Relaxed structures from a DFT study of the reaction Ti(NMe2)4 → Ti(NMe2)3* + NMe2* (dissociative adsorption) on W(110), with half a layer of O in threefold hollows (2×1)

They can include metastable forms and reference structures, such as a clean host or a free molecule. Learned potentials proposed many of the starting structures, and made any amorphous part.

A slab (C8H24N4O8TiW64), relaxed in r2SCAN+rVV10 with the first 32 atoms held:
109
Lattice="10.9511 0 0 -3.6504 10.3248 0 0 0 27.5" pbc="T T F"
W 0.913 1.291 6
W 3.65 1.291 6
W 6.388 1.291 6
W 9.126 1.291 6
W 0 3.872 6
W 2.738 3.872 6
W 5.475 3.872 6
W 8.213 3.872 6
W -0.913 6.453 6
W 1.825 6.453 6
W 4.563 6.453 6
W 7.301 6.453 6
W -1.825 9.034 6
W 0.913 9.034 6
W 3.65 9.034 6
W 6.388 9.034 6
W 0 0 8.235
W 2.738 0 8.235
W 5.476 0 8.235
W 8.213 0 8.235
W -0.913 2.581 8.235
W 1.825 2.581 8.235
W 4.563 2.581 8.235
W 7.301 2.581 8.235
W -1.825 5.162 8.235
W 0.913 5.162 8.235
W 3.65 5.162 8.235
W 6.388 5.162 8.235
W -2.738 7.744 8.235
W 0 7.744 8.235
W 2.738 7.744 8.235
W 5.475 7.744 8.235
W 3.631 1.295 10.449
W 7.287 6.465 10.446
W 0.888 1.316 10.507
W 6.378 1.298 10.493
W 9.111 1.307 10.474
W -0.007 3.878 10.516
W 2.709 3.892 10.466
W 5.466 3.884 10.485
W 8.214 3.868 10.466
W -0.902 6.451 10.501
W 1.81 6.466 10.472
W 4.559 6.466 10.492
W -1.836 9.041 10.493
W 0.893 9.039 10.459
W 3.641 9.045 10.489
W 6.372 9.05 10.455
W 10.841 0.094 12.645
W 4.446 2.655 12.636
W 3.608 5.252 12.648
W 9.041 5.26 12.617
W 2.648 7.852 12.645
W 5.366 0.067 12.665
W 7.278 2.543 12.692
W 1.843 2.556 12.694
W 6.424 5.141 12.685
W 0.012 7.704 12.72
W 5.512 7.732 12.7
W 8.129 7.83 12.65
W -0.901 10.286 12.707
W 4.565 10.304 12.698
W 9.883 2.638 12.85
W 1.029 5.191 12.856
O 5.873 3.484 13.831
O 1.368 0.895 13.855
O 6.796 0.897 13.862
O 5.034 6.093 13.851
O -1.386 8.642 13.872
O 4.106 8.653 13.853
O 0.517 3.437 13.972
O -0.541 5.965 13.956
N 9.311 2.865 15.117
N 1.726 5.345 15.159
H 3.003 3.648 15.279
H 7.684 4.217 15.345
H 2.693 7.233 15.322
H 8.856 0.808 15.406
H -0.357 1.183 15.397
H 8.348 6.157 15.407
H 0.912 7.293 15.431
H 3.833 5.199 15.454
H 7.263 2.526 15.637
C 9.614 1.545 15.703
Ti -0.111 4.385 15.717
C 2.913 4.654 15.688
C 1.797 6.712 15.69
C 8.048 3.279 15.756
H 1.782 2.105 15.94
H -1.909 7.56 16.211
C -2.178 6.504 16.35
N -1.027 5.72 16.748
H 9.596 1.607 16.798
H 8.219 3.415 16.833
H 2.846 4.582 16.781
H 1.885 6.691 16.784
C 1.484 2.221 16.98
H 7.984 6.447 17.114
N 0.513 3.291 17.153
H 1.052 1.264 17.3
H 2.382 2.396 17.587
H -0.218 7.347 17.81
C -0.461 6.286 17.96
H 0.45 5.77 18.26
C -0.03 3.241 18.498
H -0.873 3.917 18.612
H -0.376 2.224 18.729
H -1.177 6.231 18.793
H 0.733 3.494 19.248

A slab (C8H24N4O8TiW64), relaxed in r2SCAN+rVV10 with the first 32 atoms held:
109
Lattice="10.9511 0 0 -3.6504 10.3248 0 0 0 27.5" pbc="T T F"
W 0.913 1.291 6
W 3.65 1.291 6
W 6.388 1.291 6
W 9.126 1.291 6
W 0 3.872 6
W 2.738 3.872 6
W 5.475 3.872 6
W 8.213 3.872 6
W -0.913 6.453 6
W 1.825 6.453 6
W 4.563 6.453 6
W 7.301 6.453 6
W -1.825 9.034 6
W 0.913 9.034 6
W 3.65 9.034 6
W 6.388 9.034 6
W 0 0 8.235
W 2.738 0 8.235
W 5.476 0 8.235
W 8.213 0 8.235
W -0.913 2.581 8.235
W 1.825 2.581 8.235
W 4.563 2.581 8.235
W 7.301 2.581 8.235
W -1.825 5.162 8.235
W 0.913 5.162 8.235
W 3.65 5.162 8.235
W 6.388 5.162 8.235
W -2.738 7.744 8.235
W 0 7.744 8.235
W 2.738 7.744 8.235
W 5.475 7.744 8.235
W 7.283 6.463 10.433
W 6.367 9.043 10.43
W 0.903 1.301 10.485
W 3.665 1.288 10.503
W 6.362 1.31 10.54
W 9.096 1.312 10.452
W 0.001 3.885 10.486
W 2.74 3.871 10.473
W 5.485 3.862 10.528
W 8.199 3.889 10.457
W -0.92 6.466 10.486
W 1.806 6.464 10.452
W 4.551 6.457 10.481
W -1.835 9.041 10.482
W 0.897 9.051 10.488
W 3.62 9.057 10.499
W 10.824 0.067 12.62
W 9.981 2.672 12.632
W 3.55 5.258 12.632
W 9.04 5.273 12.63
W 8.109 7.81 12.629
W 1.811 2.539 12.693
W 0.935 5.136 12.703
W 6.406 5.139 12.681
W 0.009 7.713 12.706
W 5.499 7.721 12.663
W 2.636 7.812 12.651
W -0.958 10.275 12.695
W 4.576 10.304 12.667
W 7.438 2.633 12.813
W 4.401 2.6 12.856
W 5.3 0.024 12.952
O 1.281 0.866 13.84
O 5.035 6.103 13.816
O -1.459 8.599 13.839
O 4.125 8.636 13.807
O 6.94 0.919 13.915
O 0.435 3.487 13.871
O -0.464 6.065 13.855
O 5.975 3.52 13.957
N 3.95 2.804 15.12
N 8.015 2.733 15.159
H 9.388 4.349 15.244
Ti 5.899 1.96 15.331
H 3.03 4.713 15.27
H 7.678 4.828 15.312
N 1.607 10.141 15.267
H 8.858 0.793 15.377
H 4.792 4.751 15.432
H -0.502 9.807 15.361
H 2.706 1.121 15.481
C 8.398 4.066 15.626
H 0.488 8.401 15.646
H 9.994 2.113 15.651
C 3.909 4.171 15.666
H 2.71 8.382 15.738
H 3.689 9.84 15.702
C 8.951 1.797 15.791
H 1.939 2.668 15.768
C 0.42 9.484 15.818
C 2.881 2.113 15.854
C 2.715 9.454 15.97
H 8.475 4.1 16.718
H 3.789 4.128 16.754
H 8.759 1.742 16.872
H 3.15 2.058 16.915
H 0.333 9.633 16.899
H 6.372 4.076 16.973
H 2.587 9.556 17.051
N 5.831 2.047 17.266
C 6.21 3.354 17.774
H 4.966 0.292 18.045
C 5.379 1.239 18.372
H 7.13 3.307 18.375
H 5.42 3.764 18.417
H 4.599 1.761 18.948
H 6.202 1.027 19.072

A slab (C8H24N4O8TiW64), relaxed in r2SCAN+rVV10 with the first 32 atoms held:
109
Lattice="10.9511 0 0 -3.6504 10.3248 0 0 0 27.5" pbc="T T F"
W 0.913 1.291 6
W 3.65 1.291 6
W 6.388 1.291 6
W 9.126 1.291 6
W 0 3.872 6
W 2.738 3.872 6
W 5.475 3.872 6
W 8.213 3.872 6
W -0.913 6.453 6
W 1.825 6.453 6
W 4.563 6.453 6
W 7.301 6.453 6
W -1.825 9.034 6
W 0.913 9.034 6
W 3.65 9.034 6
W 6.388 9.034 6
W 0 0 8.235
W 2.738 0 8.235
W 5.476 0 8.235
W 8.213 0 8.235
W -0.913 2.581 8.235
W 1.825 2.581 8.235
W 4.563 2.581 8.235
W 7.301 2.581 8.235
W -1.825 5.162 8.235
W 0.913 5.162 8.235
W 3.65 5.162 8.235
W 6.388 5.162 8.235
W -2.738 7.744 8.235
W 0 7.744 8.235
W 2.738 7.744 8.235
W 5.475 7.744 8.235
W 3.629 1.297 10.429
W 2.708 3.891 10.447
W 0.895 9.044 10.433
W 0.882 1.312 10.499
W 6.378 1.299 10.482
W 9.11 1.309 10.488
W -0.025 3.892 10.541
W 5.468 3.882 10.483
W 8.229 3.87 10.506
W -0.903 6.443 10.529
W 1.811 6.47 10.454
W 4.563 6.467 10.483
W 7.304 6.451 10.474
W -1.837 9.038 10.482
W 3.643 9.047 10.485
W 6.369 9.046 10.452
W 5.37 0.065 12.629
W 4.436 2.646 12.615
W 3.591 5.251 12.622
W 8.116 7.838 12.637
W 2.65 7.853 12.629
W 10.849 0.07 12.653
W 7.258 2.536 12.699
W 1.842 2.558 12.665
W 6.374 5.121 12.69
W 0.018 7.72 12.681
W 5.502 7.723 12.701
W -0.891 10.3 12.666
W 4.57 10.296 12.704
W 1.047 5.208 12.805
W 8.971 5.191 12.874
W 9.864 2.607 12.955
O 1.383 0.891 13.811
O 6.749 0.859 13.836
O 5.835 3.443 13.838
O -1.358 8.679 13.819
O 0.562 3.497 13.914
O -0.397 6.097 13.944
O 4.986 6.079 13.854
O 4.097 8.647 13.852
N 9.819 2.386 15.249
N 1.598 5.311 15.21
N 8.563 5.42 15.179
H 2.566 3.427 15.321
Ti -0.471 4.509 15.347
H 2.857 7.021 15.26
H 1.112 7.371 15.334
H 7.702 2.153 15.427
H 7.816 7.395 15.437
H 8.628 0.669 15.498
H 7.184 3.838 15.538
H 3.654 4.81 15.469
H 6.468 5.444 15.463
H -1.374 7.282 15.523
H 0.948 2.108 15.722
C 2.655 4.435 15.727
C 1.89 6.675 15.652
H -0.027 0.648 15.794
C 8.629 1.728 15.791
C 7.346 4.875 15.789
C -2.292 6.768 15.773
C -0.031 1.727 15.99
H 1.97 6.759 16.742
H 2.62 4.357 16.82
H 8.626 1.748 16.884
H 7.39 4.981 16.875
H -2.358 6.682 16.864
H -0.184 1.881 17.063
N -0.51 4.524 17.298
H 8.577 3.55 17.513
H 1.332 5.467 17.727
C 9.372 3.974 18.111
C 0.494 5.005 18.225
H 9.755 3.185 18.776
H 8.936 4.747 18.763
H 0.878 4.183 18.85
H 0.06 5.748 18.911

A slab (C8H24N4O8TiW64), relaxed in r2SCAN+rVV10 with the first 32 atoms held:
109
Lattice="10.9511 0 0 -3.6504 10.3248 0 0 0 27.5" pbc="T T F"
W 0.913 1.291 6
W 3.65 1.291 6
W 6.388 1.291 6
W 9.126 1.291 6
W 0 3.872 6
W 2.738 3.872 6
W 5.476 3.872 6
W 8.213 3.872 6
W -0.913 6.453 6
W 1.825 6.453 6
W 4.563 6.453 6
W 7.301 6.453 6
W -1.825 9.034 6
W 0.913 9.034 6
W 3.65 9.034 6
W 6.388 9.034 6
W 0 0 8.235
W 2.738 0 8.235
W 5.476 0 8.235
W 8.213 0 8.235
W -0.913 2.581 8.235
W 1.825 2.581 8.235
W 4.563 2.581 8.235
W 7.301 2.581 8.235
W -1.825 5.162 8.235
W 0.913 5.162 8.235
W 3.65 5.162 8.235
W 6.388 5.162 8.235
W -2.738 7.744 8.235
W 0 7.744 8.235
W 2.738 7.744 8.235
W 5.476 7.744 8.235
W 0.906 1.299 10.497
W 3.633 1.3 10.457
W 6.377 1.301 10.502
W 9.108 1.304 10.464
W -0.009 3.879 10.5
W 2.722 3.884 10.462
W 5.463 3.887 10.503
W 8.195 3.882 10.461
W -0.92 6.462 10.496
W 1.811 6.464 10.462
W 4.555 6.465 10.5
W 7.282 6.465 10.46
W -1.834 9.043 10.499
W 0.895 9.046 10.458
W 3.642 9.047 10.5
W 6.371 9.05 10.457
W 5.377 0.084 12.669
W 10.848 0.082 12.661
W 1.839 2.551 12.71
W 7.311 2.554 12.72
W 4.463 2.661 12.656
W 9.933 2.661 12.668
W 0.916 5.137 12.706
W 6.4 5.135 12.715
W 3.539 5.233 12.694
W 9.02 5.247 12.662
W 0.015 7.717 12.712
W 5.489 7.716 12.712
W 2.64 7.833 12.655
W 8.114 7.822 12.66
W -0.897 10.299 12.71
W 4.576 10.298 12.716
O 1.338 0.899 13.858
O 6.822 0.905 13.872
O 0.445 3.496 13.86
O 5.894 3.48 13.871
O -0.492 6.066 13.861
O 5.02 6.085 13.87
O -1.403 8.642 13.859
O 4.075 8.645 13.862
H 2.725 5.104 14.755
H 4.29 0.226 15.156
H 9.879 1.477 15.367
H 4.007 4.244 15.681
C 3.124 4.868 15.817
H -0.939 10.148 15.837
H 0.46 5.43 16.035
C 3.695 0.209 16.099
H -0.811 3.051 16.136
H 5.593 2.108 16.235
H 3.418 5.861 16.185
H -3.364 9.825 16.227
C 10.108 1.978 16.329
N 2.123 4.244 16.584
N 3.618 1.517 16.68
H 0.549 9.81 16.758
N 0.402 1.51 16.87
C 1.023 5.125 16.928
H 9.267 1.761 17.004
C 4.92 2.002 17.097
C 0.391 0.09 17.151
Ti 2.021 2.427 17.249
H 1.386 6.034 17.428
H 4.837 2.982 17.575
H 0.332 4.622 17.61
H -2.331 10.102 17.642
H 5.395 1.316 17.813
H 6.86 10.147 17.818
H 3.505 4.199 19.031
N 2.056 2.684 19.155
H 0.571 1.291 19.656
C 2.99 3.594 19.78
C 1.278 1.966 20.138
H 3.75 3.064 20.373
H 2.47 4.285 20.461
H 1.919 1.371 20.807
H 0.704 2.656 20.774

A slab (C8H24N4O8TiW64), relaxed in r2SCAN+rVV10 with the first 32 atoms held:
109
Lattice="10.9511 0 0 -3.6504 10.3248 0 0 0 27.5" pbc="T T F"
W 0.913 1.291 6
W 3.65 1.291 6
W 6.388 1.291 6
W 9.126 1.291 6
W 0 3.872 6
W 2.738 3.872 6
W 5.475 3.872 6
W 8.213 3.872 6
W -0.913 6.453 6
W 1.825 6.453 6
W 4.563 6.453 6
W 7.301 6.453 6
W -1.825 9.034 6
W 0.913 9.034 6
W 3.65 9.034 6
W 6.388 9.034 6
W 0 0 8.235
W 2.738 0 8.235
W 5.476 0 8.235
W 8.213 0 8.235
W -0.913 2.581 8.235
W 1.825 2.581 8.235
W 4.563 2.581 8.235
W 7.301 2.581 8.235
W -1.825 5.162 8.235
W 0.913 5.162 8.235
W 3.65 5.162 8.235
W 6.388 5.162 8.235
W -2.738 7.744 8.235
W 0 7.744 8.235
W 2.738 7.744 8.235
W 5.475 7.744 8.235
W 1.811 6.465 10.436
W 0.899 9.049 10.442
W 6.365 9.044 10.448
W 0.889 1.3 10.496
W 3.624 1.306 10.46
W 6.371 1.31 10.496
W 9.109 1.303 10.459
W -0.011 3.881 10.515
W 2.727 3.867 10.477
W 5.476 3.881 10.496
W 8.209 3.887 10.479
W -0.916 6.456 10.509
W 4.558 6.464 10.483
W 7.308 6.46 10.481
W -1.834 9.04 10.485
W 3.642 9.044 10.493
W 5.377 0.085 12.64
W 10.848 0.098 12.643
W 3.535 5.292 12.628
W 8.115 7.847 12.638
W 4.451 2.594 12.749
W 7.304 2.556 12.706
W 9.94 2.716 12.681
W 0.929 5.146 12.663
W 6.357 5.114 12.68
W 0.02 7.704 12.678
W 5.498 7.726 12.7
W 2.655 7.819 12.653
W -0.92 10.285 12.67
W 4.584 10.299 12.712
W 1.862 2.561 12.834
W 8.96 5.194 12.882
O -1.347 8.655 13.831
O 1.318 0.815 13.879
O 6.809 0.888 13.859
O 5.917 3.474 13.868
O 5.03 6.077 13.855
O 4.068 8.646 13.855
O -0.32 6.096 13.967
O 0.472 3.5 14.058
N 3.28 2.682 14.544
H 2.908 4.776 14.804
H 3.534 0.61 15.031
N 8.561 5.252 15.188
C 3.262 3.893 15.363
Ti -0.429 4.59 15.446
H -1.835 7.299 15.405
H -0.028 1.517 15.519
C 3.479 1.587 15.513
H 7.372 6.99 15.459
H 7.664 3.361 15.561
H 0.235 7.61 15.639
H 6.56 4.745 15.668
C 8.362 6.602 15.747
H 4.256 4.112 15.765
C 7.576 4.401 15.871
H 4.424 1.743 16.046
H 2.653 1.566 16.233
H 2.554 3.772 16.188
H 1.905 7.348 16.159
H 9.437 1.215 16.44
C 0.851 7.174 16.421
C -0.537 1.72 16.458
N 0.583 5.757 16.609
N -0.685 3.144 16.679
H 8.397 6.563 16.844
H 7.731 4.465 16.952
H 0.05 1.263 17.269
H 0.653 7.725 17.352
H 2.388 5.555 17.683
C 1.32 5.31 17.779
H 1.23 4.236 17.922
C 9.75 3.394 18.011
H 8.778 2.903 18.156
H -1.323 4.463 18.195
H 0.959 5.816 18.687
H -0.519 2.993 18.774

A slab (C8H24N4O8TiW64), relaxed in r2SCAN+rVV10 with the first 32 atoms held:
109
Lattice="10.9511 0 0 -3.6504 10.3248 0 0 0 27.5" pbc="T T F"
W 0.913 1.291 6
W 3.65 1.291 6
W 6.388 1.291 6
W 9.126 1.291 6
W 0 3.872 6
W 2.738 3.872 6
W 5.475 3.872 6
W 8.213 3.872 6
W -0.913 6.453 6
W 1.825 6.453 6
W 4.563 6.453 6
W 7.301 6.453 6
W -1.825 9.034 6
W 0.913 9.034 6
W 3.65 9.034 6
W 6.388 9.034 6
W 0 0 8.235
W 2.738 0 8.235
W 5.476 0 8.235
W 8.213 0 8.235
W -0.913 2.581 8.235
W 1.825 2.581 8.235
W 4.563 2.581 8.235
W 7.301 2.581 8.235
W -1.825 5.162 8.235
W 0.913 5.162 8.235
W 3.65 5.162 8.235
W 6.388 5.162 8.235
W -2.738 7.744 8.235
W 0 7.744 8.235
W 2.738 7.744 8.235
W 5.475 7.744 8.235
W 1.811 6.467 10.432
W 6.367 9.042 10.449
W 0.897 9.052 10.446
W 0.891 1.298 10.498
W 3.623 1.306 10.466
W 6.369 1.312 10.498
W 9.109 1.301 10.457
W -0.01 3.879 10.508
W 2.73 3.865 10.476
W 5.474 3.88 10.498
W 8.208 3.89 10.479
W -0.917 6.457 10.509
W 4.559 6.464 10.48
W 7.307 6.46 10.48
W -1.835 9.04 10.491
W 3.641 9.045 10.493
W 5.373 0.087 12.646
W 10.849 0.097 12.649
W 0.935 5.151 12.646
W 3.54 5.292 12.62
W 2.654 7.824 12.648
W 8.118 7.839 12.645
W 7.299 2.555 12.701
W 9.94 2.702 12.668
W 6.361 5.114 12.686
W 0.017 7.705 12.685
W 5.499 7.724 12.7
W -0.925 10.285 12.685
W 4.582 10.299 12.708
W 1.863 2.562 12.833
W 4.449 2.599 12.763
W 8.961 5.188 12.872
O -1.355 8.648 13.846
O 1.302 0.824 13.891
O 6.818 0.891 13.864
O 5.925 3.481 13.878
O 5.033 6.079 13.858
O 4.068 8.645 13.854
O 0.465 3.54 14.013
O -0.3 6.088 13.964
N 3.268 2.701 14.559
H 2.923 4.794 14.782
H 3.521 0.632 15.056
N 8.576 5.168 15.219
H 9.394 1.985 15.291
H 1.892 6.656 15.335
C 3.241 3.917 15.37
H 7.372 6.901 15.43
C 3.458 1.61 15.534
H 7.67 3.269 15.539
Ti -0.41 4.593 15.493
H -1.829 7.216 15.458
H 4.229 4.133 15.792
H 6.604 4.647 15.798
C 8.348 6.521 15.766
C 7.628 4.287 15.919
H 4.396 1.771 16.079
H -0.336 1.064 16.169
H 2.623 1.591 16.244
H 2.508 3.827 16.182
C 9.876 1.871 16.269
C 1.443 6.845 16.313
H 0.995 7.851 16.28
N 0.456 5.843 16.641
N -0.445 3.103 16.701
H 8.32 6.485 16.862
H 9.097 1.546 16.975
H 7.868 4.274 16.989
H 2.252 6.863 17.057
H 0.909 2.021 17.891
C -0.135 6.097 17.94
C 0.248 2.897 17.954
H -0.571 7.105 17.981
H 0.856 3.761 18.214
H -0.926 5.377 18.166
H 0.616 6.031 18.74
H -0.459 2.703 18.775

A slab (C8H24N4O8TiW64), relaxed in r2SCAN+rVV10 with the first 32 atoms held:
109
Lattice="10.9511 0 0 -3.6504 10.3248 0 0 0 27.5" pbc="T T F"
W 0.913 1.291 6
W 3.65 1.291 6
W 6.388 1.291 6
W 9.126 1.291 6
W 0 3.872 6
W 2.738 3.872 6
W 5.475 3.872 6
W 8.213 3.872 6
W -0.913 6.453 6
W 1.825 6.453 6
W 4.563 6.453 6
W 7.301 6.453 6
W -1.825 9.034 6
W 0.913 9.034 6
W 3.65 9.034 6
W 6.388 9.034 6
W 0 0 8.235
W 2.738 0 8.235
W 5.476 0 8.235
W 8.213 0 8.235
W -0.913 2.581 8.235
W 1.825 2.581 8.235
W 4.563 2.581 8.235
W 7.301 2.581 8.235
W -1.825 5.162 8.235
W 0.913 5.162 8.235
W 3.65 5.162 8.235
W 6.388 5.162 8.235
W -2.738 7.744 8.235
W 0 7.744 8.235
W 2.738 7.744 8.235
W 5.475 7.744 8.235
W 1.811 6.465 10.435
W 0.898 9.047 10.448
W 6.366 9.046 10.449
W 0.89 1.3 10.499
W 3.627 1.304 10.459
W 6.371 1.31 10.496
W 9.111 1.301 10.46
W -0.011 3.88 10.515
W 2.73 3.865 10.475
W 5.475 3.881 10.496
W 8.21 3.888 10.478
W -0.916 6.455 10.511
W 4.559 6.466 10.48
W 7.305 6.462 10.478
W -1.834 9.04 10.487
W 3.64 9.045 10.494
W 5.378 0.082 12.643
W 3.54 5.293 12.624
W 8.119 7.852 12.639
W 10.849 0.105 12.651
W 4.455 2.599 12.747
W 7.297 2.559 12.698
W 9.939 2.709 12.695
W 0.936 5.148 12.661
W 6.356 5.122 12.679
W 0.014 7.685 12.692
W 5.497 7.732 12.699
W 2.652 7.819 12.656
W -0.915 10.284 12.673
W 4.583 10.304 12.711
W 1.876 2.555 12.825
W 8.963 5.208 12.865
O -1.348 8.658 13.832
O 1.323 0.82 13.884
O 6.807 0.893 13.859
O 5.924 3.478 13.873
O 5.031 6.091 13.852
O 4.066 8.65 13.856
O 0.49 3.519 13.99
O -0.32 6.032 13.976
N 3.29 2.717 14.553
H 2.891 4.807 14.779
H 3.52 0.65 15.062
N 8.474 5.375 15.18
C 3.299 3.949 15.344
Ti -0.725 4.317 15.386
H 7.653 7.312 15.444
C 3.576 1.639 15.518
H 7.216 3.704 15.542
H 1.15 6.814 15.534
H -1.523 7.259 15.464
H 4.313 4.199 15.672
H 6.45 5.264 15.798
C 8.534 6.728 15.759
H 8.946 0.735 15.919
H 4.59 1.763 15.917
C 7.386 4.704 15.908
H 0.3 1.139 16.02
H 7.759 2.027 16.01
N 9.773 2.645 16.196
H 2.646 3.86 16.22
H 2.864 1.669 16.349
C 8.709 1.69 16.411
H 0.923 2.732 16.447
C 0.09 2.042 16.602
C 1.054 6.51 16.575
N 0.275 5.295 16.712
H 8.513 6.66 16.854
H 7.634 4.664 16.977
H 2.068 6.369 16.982
H 0.596 7.339 17.134
H 8.587 1.487 17.485
H 0.071 1.787 17.671
C 0.282 4.874 18.103
H -0.369 4.016 18.263
H 1.297 4.613 18.443
H -0.071 5.691 18.749

A slab (C8H24N4O8TiW64), relaxed in r2SCAN+rVV10 with the first 32 atoms held:
109
Lattice="10.9511 0 0 -3.6504 10.3248 0 0 0 27.5" pbc="T T F"
W 0.913 1.291 6
W 3.65 1.291 6
W 6.388 1.291 6
W 9.126 1.291 6
W 0 3.872 6
W 2.738 3.872 6
W 5.476 3.872 6
W 8.213 3.872 6
W -0.913 6.453 6
W 1.825 6.453 6
W 4.563 6.453 6
W 7.301 6.453 6
W -1.825 9.034 6
W 0.913 9.034 6
W 3.65 9.034 6
W 6.388 9.034 6
W 0 0 8.235
W 2.738 0 8.235
W 5.476 0 8.235
W 8.213 0 8.235
W -0.913 2.581 8.235
W 1.825 2.581 8.235
W 4.563 2.581 8.235
W 7.301 2.581 8.235
W -1.825 5.162 8.235
W 0.913 5.162 8.235
W 3.65 5.162 8.235
W 6.388 5.162 8.235
W -2.738 7.744 8.235
W 0 7.744 8.235
W 2.738 7.744 8.235
W 5.476 7.744 8.235
W 1.812 6.465 10.435
W 0.9 9.05 10.442
W 6.366 9.044 10.448
W 0.889 1.3 10.496
W 3.624 1.306 10.46
W 6.372 1.311 10.496
W 9.109 1.302 10.459
W -0.01 3.88 10.515
W 2.728 3.867 10.478
W 5.476 3.879 10.496
W 8.209 3.887 10.479
W -0.916 6.455 10.509
W 4.558 6.463 10.482
W 7.308 6.459 10.48
W -1.833 9.04 10.486
W 3.642 9.044 10.493
W 5.378 0.084 12.641
W 10.85 0.098 12.645
W 3.536 5.29 12.629
W 8.116 7.846 12.638
W 7.306 2.555 12.707
W 9.942 2.713 12.68
W 0.93 5.146 12.663
W 6.357 5.114 12.681
W 0.021 7.704 12.677
W 5.499 7.725 12.699
W 2.656 7.819 12.651
W -0.918 10.285 12.671
W 4.585 10.299 12.713
W 1.862 2.562 12.833
W 4.452 2.593 12.75
W 8.961 5.193 12.88
O -1.346 8.653 13.832
O 1.321 0.816 13.879
O 6.811 0.888 13.861
O 5.919 3.473 13.869
O 5.033 6.079 13.856
O 4.069 8.645 13.855
O -0.32 6.096 13.967
O 0.473 3.501 14.057
N 3.28 2.69 14.544
H 2.9 4.784 14.798
H 3.535 0.62 15.04
N 8.563 5.247 15.19
C 3.267 3.905 15.357
Ti -0.424 4.595 15.448
H -1.842 7.297 15.408
H -0.025 1.522 15.516
C 3.478 1.599 15.517
H 7.366 6.98 15.457
H 7.677 3.351 15.562
H 0.216 7.616 15.642
H 4.265 4.131 15.744
H 6.566 4.729 15.673
C 8.356 6.597 15.747
C 7.584 4.39 15.874
H 4.422 1.758 16.052
H 2.651 1.581 16.236
H 2.57 3.786 16.192
H 1.885 7.375 16.175
H 9.434 1.225 16.43
C 0.831 7.187 16.428
C -0.536 1.724 16.454
N 0.58 5.766 16.612
N -0.676 3.148 16.682
H 8.389 6.558 16.844
H 7.742 4.453 16.954
H 0.045 1.26 17.265
H 0.619 7.734 17.359
H 2.39 5.577 17.679
C 1.324 5.324 17.779
H 1.242 4.249 17.922
C -1.186 3.394 18.017
H 8.793 2.903 18.165
H -1.307 4.462 18.207
H 0.963 5.827 18.688
H -0.502 2.988 18.776
